Calculated properties

DFT (r2SCAN) predicts that Co substituting for Ti at the (011) twin boundary in C54 TiSi2 (substituting on the most open Ti site, one solute atom per 1.13 nm², with a the shortest axis and c the longest) (remark: not checked against measurements) has an energy change on moving the solute from a substitutional site in bulk TiSi2 to the segregation site of 0.05 eV.